First-principles data

crystal & space group & functional & shortest distance from Bi to its first shell of neighbours [Å] & longest distance from Bi to its first shell of neighbours [Å] \\
\hline
AsB$_{5}$Bi$_{2}$P$_{2}$ & C2, no. 5 & r2SCAN & 2.315 & 2.349 \\
ScBiSb2Se2Te4 & Pm & r2SCAN+D3(BJ) & 2.978 & 3.228 \\
BiO$_{5}$V & C2/c, no. 15 & r2SCAN & 2.045 & 2.124 \\
Na2YBiO4 & P2/m & r2SCAN & 2.390 & 2.395 \\